[MS2] TaC (F-43m): density of states N(E) averaged over approximately EF ± 0.4 eV = 0.355 states/eV per atom
[DFT (r2SCAN)] Ta₆CN₂ (P3̄1m): density of states N(E) averaged over approximately EF ± 0.4 eV = 0.311 states/eV per atom
[PW91] Nb₄ZnAg₂Al₆Si₃ (Pmm2): density of states N(E) averaged over approximately EF ± 0.4 eV = 0.344 states/eV per atom
[DFT (PBEsol)] C54 titanium disilicide, neutral Ti-on-Si antisite (Ti_Si), 36-atom cell: density of states N(E) averaged over approximately EF ± 0.4 eV = 0.432 states/eV per atom